First-principles data

At the r2SCAN+U level, tetragonal AgCrO$_4$ [P4/n] shows a magnetization M of 0.0 μ_B/atom.

According to r2SCAN, triclinic YMo$_2$Mn [P-1] has a heat of formation of 0.1 eV per atom.